First-principles data

| Compound | System | Theory | Remark | Result |
|---|---|---|---|---|
| SiI₂/Mo₃Si(110) (Si-terminated) | - | rev-vdW-DF2 | this method missed its lab check; some starts fell apart, so it may be short-lived | energy of adsorption (negative = exothermic) -2.97 eV; formation energy relative to HI(g), SiH₄(g) and H₂(g) -3.05 eV |
| O₂ on a fluorinated monoclinic HfO₂(001) slab with 7.6 F in bridging sites per nm² | coverage 0.95 per nm², intact | ωB97M-V//r²SCAN+rVV10 | not checked against measurements; one of several forms of this termination; the surface is metastable, as it has a lower form | adsorption energy, defined as E(adsorbate/surface) − E(surface) − E(free adsorbate) -0.26 eV |